{"formula": "methylated amorphous SiO2 with 2.8 Si-CH3/nm² and 1.4 OH/nm² (model of SiOCH)", "case": "reaction O-H* + Mo(MeCp)(CO)2(NO) → O-Mo(CO)2(NO)* + MeCpH (Mo(MeCp)(CO)2(NO) = dicarbonyl(methylcyclopentadienyl)(nitrosyl)molybdenum), 1.45 nm² of surface per supercell", "xc": "r2SCAN+rVV10", "remark": "one patch of a glass that a learned potential made; the slab may have a lower form", "dTS(H–C) of the bond formed in the reaction [Å]": 1.36, "dTS(Mo–O) of the bond formed in the reaction [Å]": 2.17, "O–H separation at the saddle point for the bond that breaks [Å]": 1.24, "Mo-C interatomic distance at the TS geometry (min. of 5 bonds broken in the reaction) [Å]": 2.47, "longest molybdenum–carbon distance in the transition state among the 5 such bonds broken in the reaction [Å]": 3.19, "TS imaginary frequency (lower bound) [cm⁻¹]": 999}
{"formula": "OH/NH-covered β-Si3N4(0001), with 6.0 OH nm⁻² and 6.0 NH nm⁻²", "case": "reaction O-H* + HfCp2Cl2 → O-Hf(C5H5)Cl2* + CpH (HfCp2Cl2 = dichlorobis(cyclopentadienyl)hafnium), 1.50 nm² of surface per supercell", "xc": "r2SCAN+rVV10", "remark": "the slab has a lower form", "dTS(H–C) of the bond formed in the reaction [Å]": 1.35, "dTS(Hf–O) of the bond formed in the reaction [Å]": 2.16, "O–H separation at the saddle point for the bond that breaks [Å]": 1.38, "TS imaginary frequency (lower bound) [cm⁻¹]": 1189}
{"formula": "otherwise hydrogen-covered 4H-SiC(11-20)", "case": "reaction NH2* → NH* + H* (decomposition of an adsorbed fragment; the group's H moves to a surface C atom that is bonded to its site) at two bonded surface atoms (Si-NH2 and bare C), slab model with a 1.07 nm² lateral cell", "xc": "r2SCAN+rVV10", "d(H–C) at the TS (bond formed) [Å]": 1.36, "R(N-H) in the transition-state geometry, bond broken [Å]": 1.43, "lower limit of the transition-state imaginary frequency [cm⁻¹]": 2131}
{"formula": "a-Ta2O5 with 4.7 OH/nm²", "case": "reaction O-H* + AlMe3 → O-AlMe2* + CH4 (first ligand exchange), slab model with a 1.27 nm² lateral cell", "xc": "r2SCAN+rVV10", "remark": "one patch of a glass that a learned potential made", "d(H–C) at the TS (bond formed) [Å]": 1.46, "d(Al–O) at the TS (bond formed) [Å]": 1.84, "R(O-H) in the transition-state geometry, bond broken [Å]": 1.17, "R(Al-C) in the transition-state geometry, bond broken [Å]": 2.14, "lower limit of the transition-state imaginary frequency [cm⁻¹]": 796}
{"formula": "hydroxylated monoclinic ZrO2(-111), with 4.5 bridging OH per nm², carrying the product of O-H* + Ru(EtCp)2 → O-Ru(EtCp)* + EtCpH", "case": "reaction Ru(EtCp)* + H2 → RuH* + EtCpH, 1.33 nm² of surface per supercell", "xc": "r2SCAN+rVV10", "remark": "the precursor's own reaction is doubtful", "dTS(H–C) of the bond formed in the reaction [Å]": 1.12, "dTS(Ru–H) of the bond formed in the reaction [Å]": 1.58, "H-H distance at the transition state, for a bond that the reaction breaks [Å]": 2.93, "Ru-C interatomic distance at the TS geometry (min. of 5 bonds broken in the reaction) [Å]": 2.04, "longest ruthenium–carbon distance in the transition state among the 5 such bonds broken in the reaction [Å]": 2.37, "TS imaginary frequency (lower bound) [cm⁻¹]": 101}
{"formula": "hydroxylated α-Al2O3(0001), with 15.3 bridging OH per nm²", "case": "reaction O-H* + O-ZnEt* → (O)2Zn* + C2H6 (later ligand exchange; following O-H* + ZnEt2 → O-ZnEt* + C2H6; the grafted Zn is bonded to one O and two OH of the surface), 1.37 nm² cell", "xc": "r2SCAN+rVV10", "d(H–C) at the TS (bond formed) [Å]": 1.45, "d(Zn–O) at the TS (bond formed) [Å]": 2.00, "R(O-H) in the transition-state geometry, bond broken [Å]": 1.23, "R(Zn-C) in the transition-state geometry, bond broken [Å]": 2.19, "lower limit of the transition-state imaginary frequency [cm⁻¹]": 1311}
{"formula": "clean ruthenium (0001) surface", "case": "reaction C5H7O2* + NH3 → Hacac + NH2* at a full inhibitor layer of acetylacetone (enol) (bound by Hacac → C5H7O2* + ½ H2; 2.5 per nm²), 1.57 nm² of surface per supercell", "xc": "r2SCAN+rVV10", "dTS(H–C) of the bond formed in the reaction [Å]": 1.27, "N–H separation at the saddle point for the bond that breaks [Å]": 1.46, "C-Ru interatomic distance at the TS geometry (min. of 4 bonds broken in the reaction) [Å]": 2.10, "longest carbon–ruthenium distance in the transition state among the 4 such bonds broken in the reaction [Å]": 3.67, "shorter of the two scissile oxygen–ruthenium bond distances at the transition state [Å]": 2.19, "longer of the two scissile O–Ru bond lengths in the TS geometry [Å]": 2.24}
{"formula": "amorphous HfO2 with 6.7 OH per nm²", "case": "reaction O-H* + Ru(EtCp)(NC4H4) → O-Ru(NC4H4)* + EtCpH (Ru(EtCp)(NC4H4) = (ethylcyclopentadienyl)(pyrrolyl)ruthenium), 1.19 nm² cell", "xc": "r2SCAN+rVV10", "remark": "one patch of a glass that a learned potential made", "dTS(H–C) of the bond formed in the reaction [Å]": 1.31, "dTS(Ru–O) of the bond formed in the reaction [Å]": 2.12, "O–H separation at the saddle point for the bond that breaks [Å]": 1.32, "TS imaginary frequency (lower bound) [cm⁻¹]": 1140}
{"formula": "otherwise clean AlAs(110) surface", "case": "reaction AsH3(g) + CH3* → AsH2* + CH4(g) (exchange with a surface group; the molecule's H atom bonds to the surface group's C atom, and the rest of the molecule stays on the surface) at a surface Al atom, neighbouring As capped by H, 1.36 nm² simulation cell", "xc": "r2SCAN+rVV10", "d(H–C) at the TS (bond formed) [Å]": 1.52, "R(As-H) in the transition-state geometry, bond broken [Å]": 1.83, "R(Al-C) in the transition-state geometry, bond broken [Å]": 2.10, "lower limit of the transition-state imaginary frequency [cm⁻¹]": 1149}
{"formula": "Ge(100)-(2×1)-H with singly H-terminated dimer atoms", "case": "reaction Ge-H* + AlMe2(OiPr) → Ge-AlMe(OiPr)* + CH4 (ligand exchange on a hydrogen-ended surface), slab model with a 1.28 nm² lateral cell", "xc": "r2SCAN+rVV10", "d(H–C) at the TS (bond formed) [Å]": 1.56, "d(Al–Ge) at the TS (bond formed) [Å]": 2.73, "R(Ge-H) in the transition-state geometry, bond broken [Å]": 1.87, "R(Al-C) in the transition-state geometry, bond broken [Å]": 2.08, "lower limit of the transition-state imaginary frequency [cm⁻¹]": 1051}
{"formula": "TiN(111) covered by a complete O layer continuing the N sublattice, with H on one third of the O atoms", "case": "reaction C5H13O2Si* + H* → C3H8 + C2H6O2Si* at a full inhibitor layer of trimethoxy(propyl)silane (bound by Si(nPr)(OMe)3 + H* → SiC5H13O2* + CH4O; 1.8 per nm²), 1.62 nm² of surface per supercell", "xc": "r2SCAN+rVV10", "dTS(H–C) of the bond formed in the reaction [Å]": 1.22, "Si–C separation at the saddle point for the bond that breaks [Å]": 2.14, "O–H separation at the saddle point for the bond that breaks [Å]": 1.50, "TS imaginary frequency (lower bound) [cm⁻¹]": 616, "ZPE contribution to the barrier height [eV]": -0.12}
{"formula": "Si(100)-2×1:H, with a single H on every dimer atom", "case": "reaction Si-H* + MoCp2H2 → Si-MoH2(C5H5)* + CpH (MoCp2H2 = bis(cyclopentadienyl)dihydridomolybdenum), 1.18 nm² of surface per supercell", "xc": "r2SCAN+rVV10", "dTS(H–C) of the bond formed in the reaction [Å]": 1.59, "dTS(Mo–Si) of the bond formed in the reaction [Å]": 2.60, "Si–H separation at the saddle point for the bond that breaks [Å]": 2.31, "Mo-C interatomic distance at the TS geometry (min. of 5 bonds broken in the reaction) [Å]": 2.18, "longest molybdenum–carbon distance in the transition state among the 5 such bonds broken in the reaction [Å]": 2.99, "TS imaginary frequency (lower bound) [cm⁻¹]": 805}
{"formula": "hydroxylated β-Ga2O3(010), with 5.8 terminal OH and 5.8 bridging OH per nm²", "case": "reaction O-GaMe2* + H2O → O-GaMe(OH)* + CH4 (co-reactant's ligand exchange; following O-H* + GaMe3 → O-GaMe2* + CH4; the grafted Ga is bonded to one O and one OH of the surface), 1.37 nm² cell", "xc": "r2SCAN+rVV10", "d(H–C) at the TS (bond formed) [Å]": 1.34, "d(Ga–O) at the TS (bond formed) [Å]": 2.96, "R(O-H) in the transition-state geometry, bond broken [Å]": 1.31, "R(Ga-C) in the transition-state geometry, bond broken [Å]": 2.21, "lower limit of the transition-state imaginary frequency [cm⁻¹]": 1000}
{"formula": "Cu2O(100) with 5.6×10¹⁴ cm⁻² bridging OH (copper native oxide model)", "case": "reaction O-H* + Ru(EtCp)(dmpd) → O-Ru(dmpd)* + EtCpH (Ru(EtCp)(dmpd) = (2,4-dimethylpentadienyl)(ethylcyclopentadienyl)ruthenium), 1.43 nm² of surface per supercell", "xc": "r2SCAN+rVV10", "dTS(H–C) of the bond formed in the reaction [Å]": 1.38, "dTS(Ru–O) of the bond formed in the reaction [Å]": 2.13, "O–H separation at the saddle point for the bond that breaks [Å]": 1.22, "TS imaginary frequency (lower bound) [cm⁻¹]": 1094}